Computed values

formula; system; functional; remark; ¹¹⁵In NMR quadrupolar coupling parameter C_Q [MHz]
InGaZnO4 in a low-density amorphous state at 4.75 g/cm³; In atom (bonded to 5 O at 2.06 to 2.32 Å), quenched, defect-free, sample ID 3; r²SCAN with semicore states; "such values missed their lab check, which had only other elements; a learned potential made the glass; the sign means little, as η is near 1"; 225